DFT results

transition-state theory on r²SCAN+rVV10 predicts that the reaction O-HfCl3* + H2O2 → O-HfCl2(OOH)* + HCl (co-reactant's ligand exchange; following O-H* + HfCl4 → O-HfCl3* + HCl; the grafted Hf is bonded to one O and one OH of the surface) on silanol-terminated SiO2(101) in the α-cristobalite structure, α_OH = 4.9 OH/nm² (single silanols only) (in-plane supercell area 1.63 nm²) (remark: this method missed its lab check on barriers; the products lie above the transition state) has a log10(k/s⁻¹) from the adsorbed state at 400 °C of 5.8.

transition-state theory on r²SCAN+rVV10 predicts that the reaction SiH2Cl2(g) → SiHCl2* + H* (dissociative adsorption) at the two atoms of one dimer (bare Si and bare Si) on clean Si(001)-(2×1) with a subsurface Ge atom under the reaction site (in-plane supercell area 2.36 nm²) (remark: this method missed its lab check on barriers) has a log10(k/s⁻¹) from the adsorbed state at 800 °C of 10.9 and a log10(k/s⁻¹) from the adsorbed state at 1000 °C of 11.0.

transition-state theory on rev-vdW-DF2//r²SCAN+rVV10 predicts that the reaction Si-H* + Si2Cl6 → Si-Si(SiCl3)Cl2* + HCl (ligand exchange on a hydrogen-ended surface; SiCl3 = trichlorosilyl) on Si(111) with all top-layer Si atoms singly H-terminated (A_cell = 1.15 nm²) (remark: not checked against measurements) has a log10(k/s⁻¹) from the adsorbed state at 300 °C of -6.2 and a log10(k/s⁻¹) from the adsorbed state at 400 °C of -3.4.